Computed values

r²SCAN gives Hf2ZrCo [Pnma] a N(E_F) with SOC of 1.20 per eV per atom and an E_coh (SOC) of 5.71 eV per atom. r²SCAN gives Fe13Pt3 [Amm2] a N(E_F) with SOC of 0.54 per eV per atom and an E_coh (SOC) of 4.84 eV per atom. r2SCAN+rVV10 predicts that Ta3Te2Se4 [P3m1] has a N(E_F) with SOC of 0.63 per eV per atom. r²SCAN gives Zr6IrSn2 [P-62m] a N(E_F) with SOC of 0.92 per eV per atom. r²SCAN predicts that K2MgOs3O12 [R-3m] has a N(E_F) with SOC of 0.16 per eV per atom and an E_coh (SOC) of 4.85 eV per atom. r²SCAN gives Cu2PtGa [P4/mmm] a N(E_F) with SOC of 0.42 per eV per atom. r2SCAN+rVV10 predicts that Na3NpSn2Se6 [C2/m] has a N(E_F) with SOC of 0.32 per eV per atom. r²SCAN gives PdGeTe [Pca21] a N(E_F) with SOC of 0.14 per eV per atom. r²SCAN gives Hf2Zn2In [Cmmm] a N(E_F) with SOC of 0.38 per eV per atom. r²SCAN predicts that Pd3AgAu4 [I4/mmm] has a N(E_F) with SOC of 0.35 per eV per atom. r²SCAN predicts that Cu3TiTe2S2 [Cmm2] has a N(E_F) with SOC of 0.48 per eV per atom. r2SCAN+rVV10 predicts that W3MoTe2Se2S4 [P3m1] has a N(E_F) with SOC of 0.08 per eV per atom. r2SCAN+rVV10 predicts that Zn3InSb3 [R-3] has a N(E_F) with SOC of 0.31 per eV per atom. r²SCAN predicts that HfZrCo4B4 [P4/mmm] has a N(E_F) with SOC of 0.32 per eV per atom and an E_coh (SOC) of 6.11 eV per atom. r²SCAN predicts that MgPdAuIn [F-43m] has a N(E_F) with SOC of 0.28 per eV per atom. r²SCAN predicts that CaAlIrO6 [P-31c] has a N(E_F) with SOC of 0.30 per eV per atom and an E_coh (SOC) of 5.20 eV per atom. r²SCAN predicts that HfTa5C4 [C2/m] has a N(E_F) with SOC of 0.28 per eV per atom and an E_coh (SOC) of 8.10 eV per atom. r²SCAN predicts that Sr4IrAu [P4/mmm] has a N(E_F) with SOC of 0.04 per eV per atom. r²SCAN predicts that Ni5Pt6Sn [Immm] has a N(E_F) with SOC of 0.94 per eV per atom. r²SCAN predicts that Sc7Hf [Immm] has a N(E_F) with SOC of 1.13 per eV per atom and an E_coh (SOC) of 4.18 eV per atom. r2SCAN+rVV10 gives IrAgBi6 [C2/m] a N(E_F) with SOC of 0.42 per eV per atom. r2SCAN+rVV10 predicts that LaMg2Sb2 [P-3m1] has a N(E_F) with SOC of 0.41 per eV per atom. r²SCAN predicts that YAu2Ga [R-3m] has a N(E_F) with SOC of 0.38 per eV per atom. r²SCAN predicts that Ni4Ir2GaSi [P-4m2] has a N(E_F) with SOC of 0.89 per eV per atom.